Calculated properties

formula, case, method, remark, "out-of-plane d33,f of a substrate-clamped film [pm/V]"
wurtzite Al0.67Sc0.33N doped with 16.7% Ga on the cation sites, "(0001) monodomain film, in-plane biaxial strain +1%, a single quasi-random Al24Sc16Ga8N48 configuration", r2SCAN, the same calculation in r2SCAN+rVV10 missed its lab check, 13.19
Hf0.5Zr0.5O2 (polar orthorhombic Pca2₁) doped with Al on 6.25% of the cation sublattice and charge-balanced by vacancies on 1.56% of O sites, "coherently strained (111) film, -2% biaxial, disorder represented by one Hf15Zr15Al2O63 quasirandom cell, single ferroelectric domain, 1-axis long, 3-axis parallel to the fluorite-referenced polarization", r2SCAN+rVV10, not checked against measurements; the polar phase is strongly distorted, -3.86
polar orthorhombic (Pca21) Hf0.5Zr0.5O2 with Ge on 6.25% of the cation sites, "(111) film at 0% biaxial strain, one quasi-random Hf15Zr15Ge2O64 cell, single domain, axis 1 the long one and 3 along the polarization as counted from fluorite", PBEsol, not checked against measurements, -3.64
wurtzite AlN with B on 4.17% of the cation sites, "(0001) film at -1% biaxial strain, one quasi-random Al46B2N48 cell, single domain", LDA, the same calculation in r2SCAN+rVV10 missed its lab check, 3.48